Computed values

Compound, Space group, Case, Functional, Remark, Result
tetragonal calcium lead telluride (CaPbTe₂), P4/mmm, -, TPSS, doubtful, hole mass (harmonic mean over directions) 0.147 m_e
monoclinic Pd₃AuZn intermetallic, C2/c, -, PET-OMat-S (machine-learned potential), -, formation energy -0.3 eV per atom
monoclinic H₄FeO₂Cl₂, C2/m, -, r2SCAN+rVV10, -, largest spin moment on one atom 3.630 μB
Rb3RuH6, Fm-3m, at 3 GPa, LDA, -, largest spin moment on one atom 0.774 μB
CsCl-type CuZr, -, -, AM05, -, density of states within about 0.2 eV of the Fermi level 1.363 states/eV per atom; mean Fermi velocity 3.043 10⁵ m/s
orthorhombic SrPd₂In intermetallic, Pmma, -, SevenNet-l3i5 (machine-learned potential), doubtful: it relaxed to a cell whose proportions differ from the given one's by over 8%; without LO-TO splitting, highest zone-center phonon frequency 180 cm⁻¹
monoclinic palladium platinum silicide (PdPt₃Si₄), Pm, -, r²SCAN, -, lattice constant a 5.595 Å; lattice constant b 3.588 Å; lattice constant c 5.977 Å; density 11.13 g/cm³; mean distance to the nearest neighbour 2.419 Å
La2PtAuGa4Al8, I4/mmm, -, GGA-PBEsol, -, volume 19 Å³ per atom
orthorhombic SrNiPb₂ intermetallic, Cmcm, -, SevenNet-l3i5 (machine-learned potential), without LO-TO splitting, highest zone-center phonon frequency 184 cm⁻¹
monoclinic mercury zinc selenide (Hg₃Zn₂Se₅), Cm, -, PET-MAD-S 1.6 (machine-learned potential), -, shear modulus (Hill average) 18.34 GPa; Young's modulus (Hill average) 49.19 GPa; Poisson's ratio (Hill average) 0.341; longitudinal speed of sound in a polycrystal 3.289 km/s; transverse speed of sound in a polycrystal 1.617 km/s; elastic Debye temperature 180.9 K
rhombohedral EuPtAl₂ intermetallic, R3m, -, MACE-MPA-0 (machine-learned potential), without LO-TO splitting, highest zone-center phonon frequency 337 cm⁻¹
trigonal CuAuInSn₂ intermetallic, P3m1, -, AM05, -, volume 22 Å³ per atom